Calculated properties

alpha-quartz silica, osmium atom occupying a silicon lattice site, charge +1, spin 1/2, about C2 symmetry, nucleus: O with 2 Si at 1.60 to 1.63 Å, 3.47 Å from the atom with the most spin, mean of 2 alike by r2SCAN on HSE06 geometries (remark: in a test radical the isotropic part was over 25% off the all-electron value) => isotropic ¹⁷O hyperfine coupling a -0.82 MHz, axial ¹⁷O hyperfine coupling b (A∥ = a + 2b) -0.48 MHz